| formula | symmetry | theory | formation energy [eV/atom] | experiment |
|---|---|---|---|---|
| Ba3O(O2)2 | I4mm | r²SCAN | -2.23 | - |
| Li7Pt2Ag9Sn6 | P3m1 | r²SCAN | -0.29 | - |
| CaCO3 | R3m | r²SCAN | -2.38 | CaCO3 (limestone (calcite), R-3c): formation enthalpy = -1206.9 kJ/mol (298.15 K) |
| Ir₂FeMn | No. 63 | r²SCAN | -0.27 | - |
| Ga₃Pt₄Fe | No. 146 | r²SCAN | -0.55 | - |
| phosphorus(III) oxide | No. 4 | r²SCAN+rVV10 | -1.76 | P4O6 (P21/m): formation enthalpy = -1640.1 kJ/mol, or -1.6998 eV/atom (298 K) |
| SnHfLu₂S₆ | No. 43 | r²SCAN+rVV10 | -1.74 | - |
| Hg4BeSe5 | I-4 | r²SCAN+rVV10 | -0.35 | - |
| Ta₄Al₄NdSr₇O₂₄ | No. 215 | r²SCAN | -3.34 | - |
| stannite ZnCu₂SiTe₄ | No. 121 | HSEsol | -0.29 | - |
| MgTl₂B₄O₁₀ | No. 14 | r²SCAN | -2.12 | - |
| Ga₂Li₂SiTe₂S₄ | No. 122 | r²SCAN | -0.89 | - |
| Zr₂KN₃ | No. 164 | r²SCAN | -1.55 | - |
| Pd₄Ni | No. 139 | r²SCAN | -0.02 | - |
| LiAuSc6I12 | R-3 | r²SCAN+rVV10 | -1.32 | - |
| Al₄Tc₅Ge₆ | No. 79 | r²SCAN | -0.36 | - |
| ZnNa₂H₂Te | No. 59 | r²SCAN+rVV10 | -0.53 | - |
| PtMg₅Ca₁₈O₂₄ | No. 1 | PBE0 | -2.80 | - |
| ZnPd₄As | No. 62 | r²SCAN | -0.41 | - |
| Al₃Zn₂Cd₂Cu₃Te₈Se₂ | No. 5 | r²SCAN | -0.52 | - |
| CdCu₂SiSe₄ | No. 121 | r²SCAN | -0.47 | - |
| Mg₃AsN | No. 194 | r²SCAN+rVV10 | -0.87 | - |
| Sb4Te | R-3m | r²SCAN+D4 | 0.01 | - |
| Hf₆Rb₂N₉ | No. 148 | r²SCAN | -1.55 | - |